- the reaction chd* → cyclo[CH2CHCHCHCHCH]* + H* on Mo(110) precovered with 2.3 (EtCp) per nm², 1.75 nm² cell, chd: 1,3-cyclohexadiene: r2SCAN+rVV10//rev-vdW-DF2 (remark: the same calculation in rev-vdW-DF2 missed its lab check on clean surfaces' barriers; the clean surface's cell may differ in width) energy of the transition state less that on the clean surface, both relative to the gas 1.53 eV
- reaction Ru(hfac)2(CO)2* → Ru(hfac)2(CO)* + CO* on Ru(0001) precovered with 3.8 CO per nm², 1.59 nm² cell, hfac: hexafluoroacetylacetonate: RPBE//rev-vdW-DF2 energy of the transition state less that on the clean surface, both relative to the gas 1.16 eV
- reaction Rh(MeCp)(chd)* + O* → Rh(cyclo[CH2CHCHCHCHCH])(MeCp)* + OH* on Rh(111) precovered with 7.6 O per nm², 1.57 nm² cell, chd: 1,3-cyclohexadiene: rev-vdW-DF2 (remark: this method missed its lab check on clean surfaces' barriers; the layer has a lower arrangement that the search missed; the layer rearranges into a higher form than its reference, and a lower one may exist; the search may have missed a lower arrangement of the layer; it binds differently on the clean surface; the clean surface's cell may differ in width) energy of the transition state less that on the clean surface, both relative to the gas 0.40 eV
- reaction IrCp(CO)2* → Ir(CO)2* + (Cp)* on Ir(211) precovered with 7.7 NH per nm², 1.82 nm² cell: RPBE//rev-vdW-DF2 (remark: the barrier may be too high, as the path starts above the reactants' lowest state; the clean surface's value is doubtful) energy of the transition state less that on the clean surface, both relative to the gas 3.30 eV
- reaction SiH2I2* → SiH2I* + I* on Si-terminated PtSi(011) (axes b < a < c) precovered with 3.8 CH3 per nm², 1.58 nm² cell: r2SCAN+rVV10//rev-vdW-DF2 (remark: the same calculation in rev-vdW-DF2 missed its lab check on clean surfaces' barriers; it binds differently on the clean surface) energy of the transition state less that on the clean surface, both relative to the gas 0.06 eV
- the reaction MoO2Br2* → MoOBr2* + O* on Si-terminated tetragonal MoSi2(112) precovered with 8.1 Cl per nm², 1.24 nm² cell: rev-vdW-DF2 (remark: this method missed its lab check on clean surfaces' barriers; the layer has a lower arrangement that the search missed; the surface itself rearranges; the layer rearranges into a higher form than its reference, and a lower one may exist; may include a further rebuilding of the surface; it binds differently on the clean surface) energy of the transition state less that on the clean surface, both relative to the gas 2.04 eV
- reaction Ni(dmap)2* → Ni(CH3N(CH3)CHCH(CH3)O)(dmap)* + H* on Ni/Si-terminated NiSi(111) precovered with 3.9 CH3 per nm², 1.54 nm² cell, dmap: 1-dimethylamino-2-propoxide: optB88-vdW//rev-vdW-DF2 (remark: the same calculation in rev-vdW-DF2 missed its lab check on clean surfaces' barriers; the layer rearranges into a higher form than its reference, and a lower one may exist; the clean surface was searched harder than the layer) energy of the transition state less that on the clean surface, both relative to the gas 1.94 eV
- the reaction Ti(N(CH3)2)2Cl2* → Ti(N(CH3)2)Cl2* + N(CH3)2* on Si-terminated C54-TiSi2(111) precovered with 8.8 Cl per nm², 1.36 nm² cell: rev-vdW-DF2 (remark: this method missed its lab check on clean surfaces' barriers; the surface itself rearranges; counts from the reactant's rearranged layer; the top may be too high, as its layer is in a higher form than the reactant's; the search may have missed a lower arrangement of the layer; may include a further rebuilding of the surface; DFT didn't follow the whole path; it binds differently on the clean surface) energy of the transition state less that on the clean surface, both relative to the gas 4.59 eV
- SiHCl3(ads) → SiHCl2(ads) + Cl(ads) over EtCp-precovered (1.9 per nm²) Co/Si-terminated CoSi(100), 1.56 nm² cell: optB88-vdW//rev-vdW-DF2 (remark: the same calculation in rev-vdW-DF2 missed its lab check on clean surfaces' barriers; DFT didn't follow the whole path; it binds differently on the clean surface; the clean surface's cell may differ in width) energy of the transition state less that on the clean surface, both relative to the gas 0.49 eV